{"formula": "amorphous HfO2 surface at a coverage of 6.7 OH per nm²", "case": "surface Hf atom (bonded to 6 O, and to Cl of the adsorbate; 3.3 Å below the adsorbate-free surface's top heavy atom; one of 2 alike) beside intact adsorbed ZrCl4, coverage 0.84 per nm²", "xc": "r²SCAN on r²SCAN+rVV10 geometries", "remark": "one small patch, and a learned potential made the glass; a bond of the surface opens", "ground-state QTAIM charge of Hf [e]": 2.60, "net Bader charge of the core-ionized hafnium atom, core-hole charge included [e]": 2.74, "range of initial-state Hf 4f7/2 core-level shifts among like atoms (max − min) [eV]": 0.13}